DFT results

Calculations on CH3CHO adsorbed on Si-terminated IrSi(011) (axes b < a < c) with rev-vdW-DF2 (remark: this method missed its lab check on binding energies) yield a harmonic free energy of adsorption at 10 Pa (200 °C) of -0.26 eV, a harmonic free energy of adsorption at 10 Pa (300 °C) of 0.02 eV and a harmonic free energy of adsorption at 10 Pa (400 °C) of 0.30 eV. With a mean-field microkinetic model on optB88-vdW//rev-vdW-DF2 (worse than guessing on published processes), we obtain for thermal ALD of RuAl on Al-terminated RuAl(100) from Ru(acac)2(CO)2, then Al(CH3CH(CH2)CH3)3 (doses: 10 Pa for 2 s then 100 Pa for 10 s, with 5 s purges, acac: acetylacetonate) (remark: this model missed its lab check; the model has no sink for the precursor's carbon, so any that stays limits growth; no growth of RuAl, with solid Al2O3 favoured; that may be false, as this functional puts deposition too far uphill; the co-reactant alone keeps depositing its own metal) a net Al growth per cycle (200 °C) of 0.00 atoms/nm², a net Ru growth per cycle (200 °C) of 0.00 atoms/nm², a net Al growth per cycle (300 °C) of 0.00 atoms/nm² and a net Ru growth per cycle (300 °C) of 0.00 atoms/nm². Calculations on the reaction Zr(NMe2)4 → Zr(NMe2)3* + NMe2* (Zr(NMe2)4 = tetrakis(dimethylamido)zirconium) at a full inhibitor layer of acetic acid (bound by AcOH → C2H3O2* + ½ H2; 6.7 per nm²), less one molecule per cell, on clean (111) facet of Cu (1.48 nm² cell) with optB88-vdW//r2SCAN+rVV10 (remark: not checked against measurements; a higher saddle may lie on the way; the inhibitors move aside, over an unknown barrier; the top may be a constrained point on the way into the layer) yield a transition-state energy (relative to the separated reactants) of -0.83 eV, an activation barrier (from the adsorbed state) of 0.17 eV and a shift of the transition-state energy by the inhibitor (inhibited less uninhibited surface, each at its best site) of 0.25 eV. With ωB97X-D3(BJ), we obtain for gaseous Sb(SiMe3)3⁻ (doublet, anion of: tris(trimethylsilyl)antimony) (remark: the ion is at best metastable) a shortest Sb-Si distance (center to ligand) of 2.497 Å, a longest Sb-Si distance (center to ligand) of 3.173 Å, a smallest Si-Sb-Si angle of 86 degrees and a largest Si-Sb-Si angle of 95 degrees.